crystal  space group  system  theory  remark  result
YLuTa2O8  C2  -1.2% biaxial strain in the (001) plane  mBJ  -  electron band mass 2.06 m_0
BiSbTe3  R3m, #160  -  PBE+D3(BJ)  -  elastic stiffness constant C44 37.07 GPa
magnesium zinc selenide MgZnSe2  R-3m, #166  -2% uniaxial deformation along [0001]  HSE06@PBE  -  theoretical smallest direct gap 1.377 eV
Mg3HgSeTe3  R3m, #160  lattice fixed to that of Cd3HgSeTe3  PBEsol0  -  theoretical E_gap 2.1 eV
iron nickel boride FeNiB2  Pmc21, #26  -  DFT-PBEsol  -  first-shell Ni bond distance (max.) 2.150 Å
In2PAs  P3m1, #156  -0.5% uniaxial deformation along [0001]  GW (G0W0 from PBE)  -  theoretical E_gap 0.6 eV
sodium palladium carbide Na2PdC2  P-3m1, #164  -2% (0001) biaxial strain  DFT-PBEsol  -  strain energy 3.326 meV/atom; average in-plane normal stress (+ tensile, − compressive) -1.473 GPa
intermetallic AuAgSn2In2  P-6m2, #187  -  PET-OMat-S (machine-learned potential)  without LO-TO splitting  highest Γ-point phonon frequency 123 cm⁻¹